Calculated properties

- ordered Ga0.75Al0.25P (space group P-43m, cubic), Bi_Ga defect, atomically ordered alloy: DD-RSH-CAM no-phonon line energy for hole trapping by the defect in charge state 0 1.23 eV, reorganisation energy λ for hole capture by a centre of charge 0 0.15 eV, mean phonon energy E_ph for capture of a hole by the 0 charge state 40 meV, lower-bound Huang-Rhys factor for capture of a hole by the defect with charge 0 3.7, classical barrier ΔE_b for non-radiative hole capture in the 0 charge state 2.02 eV, vertical emission energy for radiative hole capture by the 0 state 1.08 eV